First-principles data

Within ωB97M-V//r²SCAN+rVV10, the etch step (*NH)(*O)2SiF + HF(g) + HF(g) → (*O)2SiF2···*NH2 + HF(g) (HF adding across the Si-N back bond, with a second HF as the proton's relay; NH in place of one of the site's O neighbours) on α-cristobalite SiO2(101) with 4.9 single silanols per nm² (1.63 nm² cell) (remark: r2SCAN+rVV10 missed its lab check on barriers) is found to have a reaction barrier with respect to the adsorbed reactant of 0.56 eV, a transition state energy with respect to the separated reactants of -0.34 eV and a reverse reaction barrier with the products still adsorbed of 0.40 eV.
Within RPBE//r²SCAN+rVV10, the etch step (*Si)2(*SiH)Si(NH2) + H2O(g) → (*Si)2(*SiH)Si(OH) + NH3(g) (H2O replacing NH2) on Si(100)-(2×1), with one NH2 and one H on each dimer, and every NH2 on the same side of the row (1.18 nm² cell) (remark: r2SCAN+rVV10 missed its lab check on barriers) is found to have a reaction barrier measured from the adsorbed initial state of 1.01 eV, a TS energy relative to isolated reactants of 0.82 eV and an E(TS) − E(adsorbed products) of 0.94 eV.